## gamma-MgAgSb
r²SCAN results
formation energy: -0.3 eV per atom

## antiperovskite Fe3RhN (space group Pm-3m)
r²SCAN results
formation energy: -0.1 eV per atom

## Bi2 Cu1 Fe1 O6 (space group R3, No. 146)
r2SCAN+U+rVV10 results
formation energy: -1.3 eV per atom

## Fe1 N3 Th2 (space group Immm, No. 71)
r²SCAN results
formation energy: -1.4 eV per atom

## N3 O1 Ti4 (space group Pm-3m, No. 221)
r²SCAN results
formation energy: -2.1 eV per atom

## Ag3 Te4 Zr1 (space group P-43m, No. 215)
r²SCAN results
formation energy: -0.4 eV per atom

## Ni2 Sc6 Si1 (space group Immm, No. 71)
PBEsol results
formation energy: -0.5 eV per atom

## Ba1 F2 O7 Si2 Y2 (space group P-1, No. 2)
r²SCAN results
formation energy: -3.7 eV per atom

## N1 Sb1 Sr3 (space group P63/mmc, No. 194)
r²SCAN results
formation energy: -1.1 eV per atom

## Al1 Ga1 Mg1 Se4 (space group I-4, No. 82)
r2SCAN+rVV10 results
formation energy: -1.0 eV per atom

## inverse Heusler Fe2CoSi (space group F-43m)
PBEsol results
formation energy: -0.4 eV per atom

## Ca1 Cl3 Na1 (space group R-3, No. 148)
r2SCAN+rVV10 results
formation energy: -2.5 eV per atom